First-principles data

Crystal; Symmetry; System; Functional; Workfunction [eV]; measured
lithium carbide LiC6; P6/mmm; (10-10) slab, 7.5 Å slab; PBE+D3(BJ); 5.61; -
alpha-SrSi2(0 0 1) surface; -; 6.5 Å slab; HSE06+D3(BJ)-ATM; 3.53; -
O1-LiTiS2(10-10) surface; -; 14.7 Å slab; PBEsol; 4.64; -
palladium tantalum niobium selenide PdTaNbSe6; Cm; two-dimensional (2D) nanosheet, 1L; rVV10; 5.30; -
NiAl; -; (110) film, about 12 Å thick, with Si for the outermost Al; PBEsol; 5.00; -
Co-Pd compound CoPd; Fd-3m; (0 0 1) slab, 7.5 Å slab; PBE; 4.77; -
titanium platinum silicide TiPtSi; Pnma; (0 1 0) slab, 7.6 Å slab; r2SCAN; 4.71; -
ZrSiC2(11-20) surface; P6_3mc; 4.9 Å slab; PBEsol; 3.56; -
Ir-Pt compound Ir3Pt; Pmmn; (0 1 0) slab, 7.7 Å slab; PBE; 5.66; -
PdNiGeSi(0 1 0) surface; Pmn2_1; 5.5 Å slab; LDA; 4.97; -
ordered NiGe0.5Si0.5(1 0 0) surface; P2_1; 9.2 Å slab; LDA; 4.86; -
magnesium copper arsenide MgCuAs; P4/nmm; (0 0 1) slab, 12.5 Å slab; PBEsol; 3.26; -
Co-Ni-Cu compound CoNiCu; Imm2; (1 1 0) slab, 10.1 Å slab; revPBE; 4.84; -
Mg-Ag compound Mg2Ag; -; (001)-oriented slab, approximately 10 Å thick; PBEsol; 3.43; -
Zr-Al compound ZrAl3; -; (100)-oriented slab, approximately 8 Å thick; PBE; 4.18; -
bcc Nb(0 0 1) surface; -; 16.5 Å slab; PBE; 3.56; work function = 4.02 eV (bcc, single crystal, (001) face)
ruthenium mercury silicide Ru2HgSi; P4/mmm; (1 1 0) slab, 6.2 Å slab; PBEsol; 4.82; -
fcc Sn(1 1 0) surface; -; 5.1 Å slab; PBE; 4.15; Sn (hexagonal): work function = 4.38 eV (photoelectric effect)
BiSbSTe2; -; point defect Pb_Bi in a sheet, 1 in every 4 substituted; PBEsol; 5.30; -
Al; Fm-3m; (111) surface, 7.0 Å film; MS2; 3.84; work function = 4.25 eV (single crystal, (111) face, clean surface)
Li-Ir compound LiIr3; Imm2; (1 0 0) slab, 8.0 Å slab; optB88-vdW; 4.21; -
ZrTiSi2; Pmc21; (010) surface, 5.1 Å film; LDA; 4.18; -
full-Heusler Co2FeGe(1 1 0) surface; -; 6.0 Å slab; PBEsol; 4.85; -
barium nitride Ba2N; R-3m; (11-20) slab, 7.9 Å slab; r2SCAN; 1.85; -
AlCu; P-6m2; (11-20) surface, 13.8 Å film; LDA; 4.26; -
cobalt nickel silicide Co2NiSi6; Immm; (1 0 0) slab, 7.6 Å slab; PBE; 4.99; -
hafnium molybdenum nitride HfMoN2; P-6m2; (11-20) slab, 3.6 Å slab; PBEsol; 3.22; -
titanium tantalum silicide TiTaSi4; Amm2; (0 1 0) slab, 5.3 Å slab; r2SCAN+SOC; 4.70; -
TaSnS3Se; Pm; two-dimensional (2D) nanosheet, 2 ML; PBE; 5.42; -
AlB2-type TiB2(11-20) surface; -; 10.6 Å slab; PBEsol; 4.75; TiB2 (P6/mmm): work function = 3.95 eV (Richardson constant A = 35 A/cm2/K2, thermionic emission)
Au(1 1 1) surface; Fm-3m; 16.5 Å slab; PBEsol; 5.37; work function = 5.3 eV (single crystal, (111) face)
vanadium molybdenum nitride VMoN2; P-6m2; (11-20) slab, 4.2 Å slab; r2SCAN; 3.87; -